Computed values

| compound | system | theory | remark | result |
|---|---|---|---|---|
| Si(OEt)4 adsorbed on bare amorphous InGaZnO4 | molecularly adsorbed at 0.86 per nm² | r2SCAN+rVV10 | not checked against measurements; one small patch, and a learned potential made the glass; at best metastable, as a reacted form is lower in r2SCAN+rVV10 | E_ads (negative for stable adsorption) -2.51 eV |
| a-SiO₂ slab with 4.1 surface OH per nm² | methoxo(methyl)bis(methylcyclopentadienyl)hafnium adsorbed on a full inhibitor layer of acetic acid (bound by AcOH + OH* → C2H3O2* + H2O; 3.4 per nm²), in-plane cell area 1.45 nm² | transition-state theory on rev-vdW-DF2//r2SCAN+rVV10 | not checked against measurements; one patch of a glass that a learned potential made; the slab has a lower form; with estimated vibrations | activation energy for molecular desorption from the Arrhenius equation at 250 °C 0.65 eV; base-10 logarithm of the rate constant for desorption of the intact molecule in s⁻¹ at 150 °C 11.0; base-10 logarithm of the rate constant for desorption of the intact molecule in s⁻¹ at 250 °C 12.5 |